{"formula": "cubic actinium trihydride (AcH₃)", "sg": "Fm3̄m", "xc": "r²SCAN", "formation enthalpy [eV per atom]": -0.68}
{"formula": "In2Sn17", "sg": "R3", "xc": "r2SCAN+rVV10", "net spin moment [μB per atom]": 0.00}